Calculated properties

sulvanite-type Cu3NbTe4 by r2SCAN+rVV10 and r2SCAN (remark: signs depend on the cell's orientation) -> piezoelectric strain coefficient (d14) -3.9 pC/N
SrMnO(BO3) in Pnma, at 600 K by r2SCAN+U -> lattice thermal conductivity 1.9 W/(m K), isotopically pure lattice thermal conductivity 2.0 W/(m K), lattice thermal conductivity in 100 nm grains 1.7 W/(m K), lattice thermal diffusivity 0.61 mm²/s, isochoric heat capacity 3.07 MJ/(m³ K), heat capacity weighted anharmonic linewidth percent of frequency 5.7